First-principles data

Crystal, Symmetry, Case, Method, Work function φ [eV]
Y7Rh3, P63mc, "(10-11) surface, ending in 3 Y over Y", r2SCAN meta-GGA, 2.8
CeRhSi3, "I4mm, #107", "(1 0 1) face, terminated by a half layer of Ce over Si", r2SCAN meta-GGA, 2.9
tetragonal CaSi2, -, "(0 0 1) face, terminated by a half layer of Si over Ca", r2SCAN meta-GGA, 4.3
Ti3AlC, Cmcm, "(021) surface, ending in half a plane of Ti over Al", r2SCAN meta-GGA, 4.0
Fe2MoV5, "I4/mmm, #139", "(1 1 0) face, terminated by V3Mo over V2Fe2", r2SCAN meta-GGA, 4.7
AuInYb, "P-62m, #189", "(11-21) face, terminated by AuIn over Yb", r2SCAN meta-GGA, 4.0
Ag2AuY3, "P4/mmm, #123", "(0 0 1) face, terminated by Y over Ag", r2SCAN meta-GGA, 3.3
antiperovskite CSnY3, -, "(1 0 0) face, terminated by Y2C over YSn", r2SCAN meta-GGA, 3.3
double perovskite Ba2NaO6Os, -, "(1 0 0) face, terminated by a half layer of O over 2 Ba", r2SCAN meta-GGA, 2.1
Ba2Bi3, "Immm, #71", "(1 0 1) face, terminated by a half layer of Bi over Ba", r2SCAN+rVV10, 3.1
CuHoIn, "P-62m, #189", "(0001) face, terminated by Ho3Cu over Cu2In3", r2SCAN meta-GGA, 3.2
AgCa4Mg3, "P4/mmm, #123", "(0 0 1) face, terminated by Mg over Ca and Ag", r2SCAN meta-GGA, 3.3
Ag2Na, "Fd-3m, #227", "(1 0 0) face, terminated by 2 Ag over Na", r2SCAN meta-GGA, 3.8
AuCu3-type In3Y, "Pm-3m, #221", "(1 1 1) face, terminated by In3Y over In3Y", r2SCAN meta-GGA, 4.0
EuPt2, "Fd-3m, #227", "(1 1 1) face, terminated by Eu over 3 Pt", r2SCAN meta-GGA, 2.0
Ag2BaSn2, "I4/mmm, #139", "(0 0 1) face, terminated by a half layer of Ba over Sn", r2SCAN meta-GGA, 2.4
La2MgCo, C2/m, "(100) surface, ending in half a plane of Mg over La", r2SCAN meta-GGA, 3.2
Ge5Ti6, "Ibam, #72", "(0 1 0) face, terminated by Ge over Ti", r2SCAN meta-GGA, 4.8
ZrCo2Si2, I4/mmm, "(001) surface, ending in half a plane of Zr over Si", r2SCAN meta-GGA, 3.5
LiS2V, "P-3m1, #164", "(0001) face, terminated by a half layer of Li over S", r2SCAN meta-GGA, 2.7
Ca2NiSn2, "C2/m, #12", "(0 0 1) face, terminated by Ca over Sn", r2SCAN meta-GGA, 3.3
Mg5RhY, "Cmcm, #63", "(0 1 0) face, terminated by 2 Mg over Y", r2SCAN meta-GGA, 3.2
Hf3MgN4, "Pm-3m, #221", "(2 1 0) face, terminated by MgHfN2 over Hf2N2", r2SCAN meta-GGA, 2.5
ScMnGe, P-62m, "(11-21) surface, ending in MnGe over Sc", r2SCAN meta-GGA, 3.8
Al3Co2La3, "C2/m, #12", "(0 0 1) face, terminated by La over Co", r2SCAN meta-GGA, 2.2
Ir2Tm, "Fd-3m, #227", "(1 0 0) face, terminated by 2 Ir over Tm", r2SCAN meta-GGA, 4.7
cubic O3SrV, "Pm-3m, #221", "(1 0 0) face, terminated by VO2 over SrO", r2SCAN meta-GGA, 4.5
FeHfP, "Pnma, #62", "(1 0 0) face, terminated by a half layer of Hf over Hf", r2SCAN meta-GGA, 3.7
Sc5SbSe5, C2/m, "(20-1) surface, ending in Sc2Se3 over Sc3SbSe2", r2SCAN meta-GGA, 3.6
B2Ir6Sn5, "P-62m, #189", "(10-11) face, terminated by a half layer of Sn over Ir2SnB", r2SCAN meta-GGA, 4.6
NiAs-type PdSb, -, "(10-11) face, terminated by a half layer of Pd over Sb", r2SCAN meta-GGA, 4.7
Cu2CdIn2Se5, Cm, "(001) surface, ending in half a plane of Cu over Se", r2SCAN+rVV10, 5.0